hydrogen adatom on oxygen-precovered ruthenium (10-15) (11.8 × 10¹⁴ O atoms/cm²), A = 1.35 nm² / optB88-vdW//rev-vdW-DF2 (remark: the same calculation in rev-vdW-DF2 missed its lab check on clean surfaces; the search may have missed a lower arrangement of the layer) / formation energy (against H2(g)) -0.02 eV / change in adsorption energy from the clean surface (positive if weaker) 0.59 eV